Simulation summary

[DFT-r2SCAN] ottemannite Sn2S3 (Pnma), +2% biaxial strain in the (010) plane: directional harmonic mean hole mass ⟨1/mh*⟩⁻¹ = 0.785 mₑ
[LAK] NbAlPb2O6 (#123): directional harmonic mean hole mass ⟨1/mh*⟩⁻¹ = 0.542 mₑ
[DFT-r2SCAN] CdS (#186): directional harmonic mean hole mass ⟨1/mh*⟩⁻¹ = 0.372 mₑ; vs observed: CdS (wurtzite, P63mc): hole mass = 0.8 m_e
[rev-vdW-DF2] Mo2SSe2Te (#156), under biaxial strain of +1.5% in the (0001) plane, other dimensions fixed: directional harmonic mean hole mass ⟨1/mh*⟩⁻¹ = 0.937 mₑ, ΔE vs. the undeformed cell = 5.774 meV/atom, average in-plane stress (tensile positive) = 3.036 GPa
[DFT-PBEsol] Ti3SrBa2O9 (#38) (remark: doubtful): directional harmonic mean hole mass ⟨1/mh*⟩⁻¹ = 1.176 mₑ
[DFT-PBEsol] GaCsSeTe (#69): directional harmonic mean hole mass ⟨1/mh*⟩⁻¹ = 0.461 mₑ
[DFT-PBE] matlockite-type BaFCl (#129), P = 3 GPa: directional harmonic mean hole mass ⟨1/mh*⟩⁻¹ = 1.494 mₑ
[RPBE] Ga4Al4Sb3As5 (Pm) (remark: doubtful: the gap is so narrow that the bands may be inverted): directional harmonic mean hole mass ⟨1/mh*⟩⁻¹ = 0.125 mₑ
[DFT (LDA)] TiHfSr2O6 (#123) (remark: doubtful): directional harmonic mean hole mass ⟨1/mh*⟩⁻¹ = 1.196 mₑ
[DFT-PBE] Sc2GaAlO6 (R3): directional harmonic mean hole mass ⟨1/mh*⟩⁻¹ = 1.854 mₑ
[PBEsol+U] TiZrCa2O6 (#25) (remark: doubtful: it relaxed to a cell whose proportions differ from the given one's by over 8%): directional harmonic mean hole mass ⟨1/mh*⟩⁻¹ = 1.587 mₑ
[revTPSS] Sc2GeHfO7 (#8), under biaxial strain of +2% in the (001) plane, other dimensions fixed (remark: doubtful): directional harmonic mean hole mass ⟨1/mh*⟩⁻¹ = 4.167 mₑ
[DFT-PBE] LaNbO4 (P21), on the lattice of YNbO4 (remark: doubtful): directional harmonic mean hole mass ⟨1/mh*⟩⁻¹ = 2.380 mₑ
[rev-vdW-DF2] HfGeO4 (#115) (remark: doubtful): directional harmonic mean hole mass ⟨1/mh*⟩⁻¹ = 1.621 mₑ
[DFT-PBE] GaAl5As4Sb2 (#1), -2% biaxial strain parallel to (100): directional harmonic mean hole mass ⟨1/mh*⟩⁻¹ = 0.188 mₑ, ΔE vs. the undeformed cell = 8.291 meV/atom, average in-plane stress (tensile positive) = -2.602 GPa
[DFT-PBEsol] YAgRb2Cl6 (#225): directional harmonic mean hole mass ⟨1/mh*⟩⁻¹ = 0.821 mₑ
[DFT-r2SCAN] SnTl2Cl6 (#225), +1.6% biaxial strain parallel to (110) (remark: doubtful): directional harmonic mean hole mass ⟨1/mh*⟩⁻¹ = 1.611 mₑ
[SCAN] InScN2 (#25), +0.75% biaxial strain parallel to (001) (remark: doubtful): directional harmonic mean hole mass ⟨1/mh*⟩⁻¹ = 0.832 mₑ
[DFT-r2SCAN] Si3Ge2Sn (#156): directional harmonic mean hole mass ⟨1/mh*⟩⁻¹ = 0.145 mₑ
[r2SCAN+D3(BJ)] Ta2AgLaO7 (#119), uniaxial strain ∥ [110]: -3%, transverse dimensions constant (remark: doubtful): directional harmonic mean hole mass ⟨1/mh*⟩⁻¹ = 3.592 mₑ
[PBE+D3] Al3PAs2 (#156), +1.5% shear, axes [11-20] and [0001]: directional harmonic mean hole mass ⟨1/mh*⟩⁻¹ = 0.275 mₑ
[DFT-PBE] PbZrBa2O6 (#225), -3% biaxial strain parallel to (001) (remark: doubtful): directional harmonic mean hole mass ⟨1/mh*⟩⁻¹ = 1.257 mₑ
[DFT-PBEsol] Mg4Cd3O7 (#44), ε_[010] = -1%, uniaxial: directional harmonic mean hole mass ⟨1/mh*⟩⁻¹ = 1.428 mₑ, ΔE vs. the undeformed cell = 0.432 meV/atom, tension-positive uniaxial stress = -0.943 GPa
[DFT-PBEsol] aragonite-type PbCO3: directional harmonic mean hole mass ⟨1/mh*⟩⁻¹ = 1.669 mₑ
[DFT (LDA)] In3GaSe3S, sheet (remark: doubtful): directional harmonic mean hole mass ⟨1/mh*⟩⁻¹ = 6.329 mₑ
[DFT-PBE] LiNaS2 (#194): directional harmonic mean hole mass ⟨1/mh*⟩⁻¹ = 0.762 mₑ, C11 = 56.34 GPa, C12 = 24.09 GPa, C13 = 13.34 GPa, C33 = 58.78 GPa
[GFN1-xTB (tight binding)] GeSi15 (#156), +1.2% shear, axes [0001] and [11-20] (remark: doubtful: the gap is so narrow that the bands may be inverted): directional harmonic mean hole mass ⟨1/mh*⟩⁻¹ = 0.377 mₑ
[PW91] Zn2SSe (#156): directional harmonic mean hole mass ⟨1/mh*⟩⁻¹ = 0.358 mₑ
[DFT-r2SCAN] In3BP4 (#215): directional harmonic mean hole mass ⟨1/mh*⟩⁻¹ = 0.456 mₑ
[DFT-PBEsol] LuScF6 (#10) (remark: doubtful): directional harmonic mean hole mass ⟨1/mh*⟩⁻¹ = 2.216 mₑ
[DFT-PBEsol] GaInY2O6 (#146), P = 12 GPa (remark: doubtful): directional harmonic mean hole mass ⟨1/mh*⟩⁻¹ = 2.364 mₑ
[DFT-PBE] LiPtO6Cl (P312): directional harmonic mean hole mass ⟨1/mh*⟩⁻¹ = 1.733 mₑ, G_VRH = 30.24 GPa, Young's modulus E in the Hill approximation = 79.80 GPa, C11 = 251.9 GPa, C12 = 101.5 GPa